Q: What does PBEsol on HSE06 geometries give for Sb on a lattice site neighboring C on a lattice site in diamond cubic Si [Fd-3m] (charge 0, spin 1/2, about C3v symmetry, nucleus: Si with 4 Si at 2.35 to 2.37 Å, 3.49 Å from the atom with the most spin, mean of 3 alike) (remark: the isotropic part lacks core polarization)?
A: The isotropic HFCC of ²⁹Si is -10.1 MHz and the axial spin-dipolar term b of the ²⁹Si A-tensor (A∥ = a_iso + 2b) is -0.69 MHz.